YAu on Si(111) was studied in r²SCAN, where its areal energy density of the interface equals 0.61 J/m².

Within r²SCAN, AlGaN$_2$(0001) covered by ScRu is found to have an areal energy density of the interface of 0.42 J/m².